monoclinic Ti₂Ta₂NbVSi₁₂ (space group C2) | GGA-PBEsol | density of states within about 0.4 eV of the Fermi level: 0.297 states/eV per atom | energy of mixing from TiTaVSi6 and TiTaNbSi6 in the P2 structure: 1.575 meV/atom
trigonal In₂GaAs₃ (space group P3m1), (112̄0) facet, thickness t = 8.4 Å | HSE | electron affinity: 3.70 eV
rhombohedral Sb₂S₃ (space group R3̄m), atomically thin sheet, 3L | PBE+D3(BJ) | ionization energy: 5.52 eV
orthorhombic Co₂RuNi₂Si₁₀ (space group Imm2) | r²SCAN+rVV10 | density of states within about 0.4 eV of the Fermi level: 0.274 states/eV per atom
orthorhombic BaSrTiVO₆ (space group Pmmm) | revTPSS (remark: doubtful: the smearing may have much effect on the result) | largest spin moment on one atom: 0.877 μB
orthorhombic Co₂NiAgAl₄ (space group Pmmm) | MACE-MPA-0 (machine-learned potential) | bulk modulus: 158 GPa
zincblende InSb (space group F4̄3m), (110) facet, thickness t = 9.4 Å | GGA-PBE | ionization energy: 4.57 eV; vs measured: ionisation energy = 4.77 eV (single crystal, (110) face, 300 K, p-type, 5e14 cm-3, photoelectric emission)
hexagonal MoSeTe (space group P6̄m2), Fe_Mo (next to 6 Se), 1 in every 8 substituted | rev-vdW-DF2 (remark: doubtful) | net spin moment of the cell: 2.001 μB | largest spin moment on one atom: 1.784 μB
trigonal Si₂CGe (space group P3m1) | optB86b-vdW | density of states within about 0.2 eV of the Fermi level: 0.131 states/eV per atom
tetragonal RhCuAl₄ (space group I422), (100) facet, thickness t = 6.0 Å | GGA-PBE (remark: doubtful) | density of states within about 0.2 eV of the Fermi level: 0.414 states/eV per atom
InGaPSb (space group Pmc21) | r²SCAN | formation energy: -0.30 eV/atom
α-cristobalite GeO₂, Sb_Ge, 1 in every 8 substituted | mBJ | net spin moment of the cell: 1 μB | largest spin moment on one atom: 0.269 μB